DFT results

r2SCAN+rVV10 on rev-vdW-DF2 geometries run on bare Ni(111) substrate, ordered monolayer of the thiol C6HF5S (R-SH → RS* + ½ H2, R = pentafluorophenyl), packing density 3.21 molecules/nm², 2 per supercell (remark: not checked against measurements; uncertain by about 0.2 μB) finished: spin moment change Δms of the FM slab on coating = -0.6 μB per molecule